Calculations on vanadium replacing Si neighboring the C self-interstitial in 4H-SiC [P6₃mc] (4H host, defect with charge -1 and trigonal C3v symmetry) with PBEsol at r2SCAN's lattice yield a carbon–carbon bond distance in the defect centre of 1.386 Å.

With HSE06 at r2SCAN's lattice, we obtain for C_O-C_O in alpha-Al₂O₃ (C1-symmetric defect with net charge -1) a carbon–carbon bond distance in the defect centre of 1.591 Å.

Calculations on C on O's site next to C on O's site in monoclinic HfO2 [P21/c] (charge +2, at a 3-fold site of O, C1 symmetry) with r2SCAN yield a carbon–carbon bond distance in the defect centre of 1.247 Å and a net spin magnetic moment of 0 μ_B.

Calculations on C_N-C_Si in beta-Si₃N₄ (Cs-symmetric defect, net charge -1) with HSE06 at r2SCAN's lattice (remark: further local modes may be missing) yield a carbon–carbon bond distance in the defect centre of 1.368 Å.